{"formula": "ZnTe", "sg": "F-43m", "xc": "r2SCAN with spin-orbit coupling", "spin-orbit split-off energy ΔSO (r2SCAN) [eV]": 0.870, "r2SCAN spin splitting at the valence band maximum [meV]": 0.000, "CBM spin splitting (r2SCAN) [meV]": 0.000, "r2SCAN k-linear spin-splitting coefficient at the CBM [eV Å]": 0.00, "Rashba character of the spin texture around the conduction band minimum in r²SCAN [%]": 0.00}
{"formula": "tetragonal aluminum bismuth arsenide (Al2BiAs)", "sg": "No. 122", "xc": "r2SCAN with spin-orbit coupling", "spin-orbit split-off energy ΔSO (r2SCAN) [eV]": 1.283, "r2SCAN spin splitting at the valence band maximum [meV]": 0.000, "coefficient of the k-linear term in the valence-band-edge spin splitting calculated with r2SCAN [eV Å]": 0.13, "Rashba character of the spin texture around the valence band maximum in r²SCAN [%]": 0.00, "uniaxial share of the spin texture around the valence band maximum, calculated with r2SCAN [%]": 50}
{"formula": "tetragonal ordered MgSn0.5Ge0.5P2", "sg": "No. 82", "xc": "r2SCAN with spin-orbit coupling", "spin-orbit split-off energy ΔSO (r2SCAN) [eV]": 0.072, "r2SCAN spin splitting at the valence band maximum [meV]": 0.000, "coefficient of the k-linear term in the valence-band-edge spin splitting calculated with r2SCAN [eV Å]": 0.00, "Rashba character of the spin texture around the valence band maximum in r²SCAN [%]": 0.00, "CBM spin splitting (r2SCAN) [meV]": 12}
{"formula": "tetragonal ordered Mg0.25Cd0.5Zn0.25Se", "sg": "No. 82", "xc": "r2SCAN with spin-orbit coupling", "spin-orbit split-off energy ΔSO (r2SCAN) [eV]": 0.362, "r2SCAN spin splitting at the valence band maximum [meV]": 0.000, "coefficient of the k-linear term in the valence-band-edge spin splitting calculated with r2SCAN [eV Å]": 0.06, "Rashba character of the spin texture around the valence band maximum in r²SCAN [%]": 0.00, "uniaxial share of the spin texture around the valence band maximum, calculated with r2SCAN [%]": 50}
{"formula": "tetragonal AgCuZnSiTe4", "sg": "No. 82", "xc": "r2SCAN with spin-orbit coupling", "spin-orbit split-off energy ΔSO (r2SCAN) [eV]": 0.570, "r2SCAN spin splitting at the valence band maximum [meV]": 0.000, "coefficient of the k-linear term in the valence-band-edge spin splitting calculated with r2SCAN [eV Å]": 0.24, "Rashba character of the spin texture around the valence band maximum in r²SCAN [%]": 0.00, "CBM spin splitting (r2SCAN) [meV]": 0.000}
{"formula": "tetragonal ordered Mg0.25Cd0.5Zn0.25Te", "sg": "No. 82", "xc": "r2SCAN with spin-orbit coupling", "spin-orbit split-off energy ΔSO (r2SCAN) [eV]": 0.837, "r2SCAN spin splitting at the valence band maximum [meV]": 0.000, "CBM spin splitting (r2SCAN) [meV]": 0.000, "r2SCAN k-linear spin-splitting coefficient at the CBM [eV Å]": 0.03, "Rashba character of the spin texture around the conduction band minimum in r²SCAN [%]": 0.00}
{"formula": "Mg2CdSe3", "sg": "Cc", "xc": "r2SCAN with spin-orbit coupling", "spin-orbit split-off energy ΔSO (r2SCAN) [eV]": 0.365, "r2SCAN spin splitting at the valence band maximum [meV]": 0.000, "coefficient of the k-linear term in the valence-band-edge spin splitting calculated with r2SCAN [eV Å]": 0.04, "Rashba character of the spin texture around the valence band maximum in r²SCAN [%]": 0.00, "CBM spin splitting (r2SCAN) [meV]": 0.000}
{"formula": "cubic cadmium beryllium telluride (Cd3BeTe4)", "sg": "No. 215", "xc": "r2SCAN with spin-orbit coupling", "spin-orbit split-off energy ΔSO (r2SCAN) [eV]": 0.835, "r2SCAN spin splitting at the valence band maximum [meV]": 0.000, "CBM spin splitting (r2SCAN) [meV]": 0.000, "r2SCAN k-linear spin-splitting coefficient at the CBM [eV Å]": 0.00, "Rashba character of the spin texture around the conduction band minimum in r²SCAN [%]": 0.00}
{"formula": "tetragonal ordered Cd0.2Zn0.8Se", "sg": "No. 119", "xc": "r2SCAN with spin-orbit coupling", "spin-orbit split-off energy ΔSO (r2SCAN) [eV]": 0.364, "r2SCAN spin splitting at the valence band maximum [meV]": 0.000, "coefficient of the k-linear term in the valence-band-edge spin splitting calculated with r2SCAN [eV Å]": 0.01, "Rashba character of the spin texture around the valence band maximum in r²SCAN [%]": 0.00, "CBM spin splitting (r2SCAN) [meV]": 0.000}
{"formula": "cubic ordered Cd0.25Zn0.75Te", "sg": "No. 215", "xc": "r2SCAN with spin-orbit coupling", "spin-orbit split-off energy ΔSO (r2SCAN) [eV]": 0.855, "r2SCAN spin splitting at the valence band maximum [meV]": 0.000, "CBM spin splitting (r2SCAN) [meV]": 0.000, "r2SCAN k-linear spin-splitting coefficient at the CBM [eV Å]": 0.00, "Rashba character of the spin texture around the conduction band minimum in r²SCAN [%]": 0.00}
{"formula": "chalcopyrite AgGaTe2", "xc": "r2SCAN with spin-orbit coupling", "spin-orbit split-off energy ΔSO (r2SCAN) [eV]": 0.682, "r2SCAN spin splitting at the valence band maximum [meV]": 14, "coefficient of the k-linear term in the valence-band-edge spin splitting calculated with r2SCAN [eV Å]": 0.44, "Rashba character of the spin texture around the valence band maximum in r²SCAN [%]": 0.00, "uniaxial share of the spin texture around the valence band maximum, calculated with r2SCAN [%]": 50}